Calculated properties

When the interface of Ge with AlAs is measured, the conduction band offset is 0.55 eV (AlAs's edge is the higher, 300 K). We ran r2SCAN+rVV10 on cubic Ge (110) deposited on cubic AlAs (110) (remark: this method missed its lab check) and found that its conduction band lineup (Ge measured from AlAs) is -0.13 eV. We ran r2SCAN+rVV10 on the hexagonal Zr (10-11)/cubic Y₃Al₅O₁₂ (110) interface and found that its closest atomic contact across the interface is 2.04 Å. We ran r2SCAN+rVV10 on the tetragonal HgCdTe₂ (001) [zincblende (100)]/hexagonal BN (0001) interface and found that its interface separation energy is 0.28 J m⁻², its closest atomic contact across the interface is 3.51 Å and its interface dipole is 0.31 eV. When Al₀.₁₈₇₅Ga₀.₈₁₂₅As₀.₇₅P₀.₂₅/In₀.₃₁₂₅Al₀.₆₈₇₅As₀.₆₈₇₅P₀.₃₁₂₅ on GaAs(001) is calculated with HSE06 + spin-orbit coupling, the conduction band lineup (In₀.₃₁₂₅Al₀.₆₈₇₅As₀.₆₈₇₅P₀.₃₁₂₅ measured from Al₀.₁₈₇₅Ga₀.₈₁₂₅As₀.₇₅P₀.₂₅) is -0.075 eV, the valence band lineup (Al₀.₁₈₇₅Ga₀.₈₁₂₅As₀.₇₅P₀.₂₅ measured from In₀.₃₁₂₅Al₀.₆₈₇₅As₀.₆₈₇₅P₀.₃₁₂₅) is 0.243 eV, the calculated band gap of Al₀.₁₈₇₅Ga₀.₈₁₂₅As₀.₇₅P₀.₂₅ is 1.731 eV and the calculated band gap of In₀.₃₁₂₅Al₀.₆₈₇₅As₀.₆₈₇₅P₀.₃₁₂₅ is 1.899 eV. We ran r2SCAN+rVV10 with HSE06 band edges on rhombohedral Sr₃V₂O₈ (01-12) deposited on rhombohedral KErTe₂ (10-14) (remark: 4f levels left out) and found that its valence band lineup (Sr₃V₂O₈ measured from KErTe₂) is -3.71 eV and its conduction band lineup (Sr₃V₂O₈ measured from KErTe₂) is -0.13 eV. When O-terminated diamond (111) covered by MoRh₃ is calculated with r2SCAN with HSE06 band edges (remark: this method failed its lab check), the n-type SBH is 3.70 eV and the p-type SBH is 1.60 eV. We ran r2SCAN on InMo on a-Al₂O₃ (remark: a learned potential made the glass; this method failed a lab check: effective work function on HfO₂) and found that its effective work function is 3.957 eV. Experiment gives IrSi on Si a Schottky barrier for electrons of 0.93 eV (n-type, highest reported value) and a Schottky barrier for holes of 0.13 eV (p-type). When Si (110) covered by IrSi is calculated with r2SCAN with HSE06 band edges, the n-type SBH is 0.65 eV and the p-type SBH is 0.47 eV.